formula  system  theory  remark  result
rhombohedral perovskite LAO  complex of La-site Ca and O-site N, ground-state configuration in each charge state  DD-r2SCAN  rough, as the host's stress is far from linear; depends on the cell's size; not checked against measurements  d(E$_T$ − E$_V$)/dp, +3/+2 level -20 meV/GPa; pressure derivative of the (+3/+2) level depth below the conduction-band minimum 12 meV/GPa
hexagonal lanthana  complex of La-site Hf and O-site N, ground-state configuration in each charge state  HSE06 hybrid DFT  an unsure charge correction; its two charges lie on unlike sites or axes; not checked against measurements  d(E$_T$ − E$_V$)/dp, +3/0 level -13 meV/GPa; pressure derivative of the (+3/0) level depth below the conduction-band minimum 18 meV/GPa